At the DFT (r2SCAN) level, TaCo2Ni (P4/mmm) shows a net magnetization of 0.22 Bohr magnetons per atom.
At the HISS level, NiPd₂Zn (Fm3̄m) shows a net magnetization of 0.25 Bohr magnetons per atom.
At the DFT (LDA) level, Heusler Co₂MnTi shows a net magnetization of 1.18 Bohr magnetons per atom.
At the WC level, Gd3ScO (Pm-3m) (at 3 GPa) (remark: not the ground state) shows a net magnetization of 4.30 Bohr magnetons per atom.
At the DFT (PBEsol) level, CoAu₂CuSn₂ (Immm) (remark: not the ground state) shows a net magnetization of 0.15 Bohr magnetons per atom.
According to MS0, CaMn₂Sb₂ (P2₁/m) (lattice fixed to that of CaMn₂Bi₂) has a net magnetization of 1.51 Bohr magnetons per atom.
According to DFT (r2SCAN), Fe₆Co₄NiPd (C2/m) (remark: doubtful: it relaxed to a cell whose proportions differ from the given one's by over 8%) has a net magnetization of 2.22 Bohr magnetons per atom.
At the DFT (PBEsol) level, Ba₂SrRuS₆ (I4/m) shows a net magnetization of 0.05 Bohr magnetons per atom.
According to GAM, Fe₄Ir (I4/m) has a net magnetization of 2.47 Bohr magnetons per atom.
According to hybrid DFT (HSE06), ErCoZn (Imma) has a net magnetization of 1.61 Bohr magnetons per atom.
At the LDA (VWN) level, VNiC (P6̄2m) (lattice fixed to that of TiNiC) shows a net magnetization of 0.00 Bohr magnetons per atom.
According to r2SCAN+D3(BJ)-ATM, layered perovskite Sr₂VO₄ has a net magnetization of 0.14 Bohr magnetons per atom.
At the PBEsol+SOC level, Sc₅FeSe₆ (P3̄1m) (lattice fixed to that of Sc₅FeTe₆) shows a net magnetization of 0.24 Bohr magnetons per atom.
At the hybrid DFT (HSE06) level, Er₂SbO₂ (I4/mmm) shows a net magnetization of 1.20 Bohr magnetons per atom.
According to MS0, Sc4FeRu3 (Im-3m) has a net magnetization of 0.40 Bohr magnetons per atom.
According to DFT (PBEsol), AgMn₂InTe₄ (I4̄2m) ((001) plane strained biaxially by -1.5%) has a net magnetization of 0.00 Bohr magnetons per atom.
At the AM05 level, ZrCoNiSi₂ (I4̄m2) (ε_[001] = -1%, uniaxial) shows a net magnetization of 0.08 Bohr magnetons per atom.
At the DFT (PBEsol) level, VIr (Pm-3m) shows a net magnetization of 0.77 Bohr magnetons per atom.
At the DFT (r2SCAN) level, MnRh₂Al₃ (P4/mmm) ((001) plane strained biaxially by -1.5%) shows a net magnetization of 0.43 Bohr magnetons per atom.
At the hybrid DFT (HSE06) level, Fe₂InPb (Imm2) shows a net magnetization of 1.37 Bohr magnetons per atom.
At the DFT (r2SCAN) level, FeGa (Cmcm) (remark: not the ground state) shows a net magnetization of 1.16 Bohr magnetons per atom.
According to hybrid DFT (HSE06), NbAgCo₄ (F4̄3m) (remark: doubtful) has a net magnetization of 1.00 Bohr magnetons per atom.
According to PBEsol+SOC, Mn₃HgSe₂Te₂ (P3m1) (remark: not the ground state) has a net magnetization of 1.87 Bohr magnetons per atom.
At the PBEsol+SOC level, Gd2Si2O7 (C2/m) (at 20 GPa) shows a net magnetization of 1.26 Bohr magnetons per atom.